Calculated properties

gaseous SiH3(OCH2CF3), name: (2,2,2-trifluoroethoxy)silane / G0W0@ωB97X-D3(BJ)//ωB97X-D3(BJ) (remark: not checked against measurements) / binding energy of occupied level 12 (counted from the highest, with levels of like energy grouped) 20.5 eV / binding energy of occupied level 13 (counted from the highest, with levels of like energy grouped) 20.5 eV / binding energy of occupied level 14 (counted from the highest, with levels of like energy grouped) 22.7 eV / binding energy of occupied level 15 (counted from the highest, with levels of like energy grouped) 25.3 eV / binding energy of occupied level 16 (counted from the highest, with levels of like energy grouped) 32.3 eV / binding energy of occupied level 17 (counted from the highest, with levels of like energy grouped) 38.4 eV